First-principles data

HSE06 predicts that an O vacancy with added NH near the interface of amorphous Al₂O₃ on amorphous InGaZnO₄ (0.2 Å into the amorphous InGaZnO4 from interface 1) (remark: one site in one model; a lower structure may be missing; includes a wider rearrangement of the stack; not checked against measurements) has a binding energy (positive if bound) relative to a free NH radical (charge +2 before and after) of 2.23 eV.